Computed values

| Compound | Case | Method | Remark | Energy change on co-adsorbing the two unreacted molecules (negative means bound) [eV] |
|---|---|---|---|---|
| SiO2 (amorphous, OH surface density 4.1/nm²) | etch step (*O)3SiF + HF(g) + iPrOH(g) → (*O)2SiF2 + *OH + CH3(CH(CH3)(OH))(g) (HF breaking the Si-O back bond, with iPrOH as the proton's relay), at the silicon atom that originally has one 1.58 Å Si-F bond and 1.60, 1.61 and 1.63 Å Si-O bonds, losing the 1.61 Å bond, 1.45 nm² per cell | HSE06-D3(BJ)//r²SCAN+rVV10 with a ωB97M-V cluster correction | not checked against measurements; one patch of a glass that a learned potential made; one site of one small amorphous model; the reference surface relaxed to a lower form; the surface is metastable, as it has a lower form | -1.43 |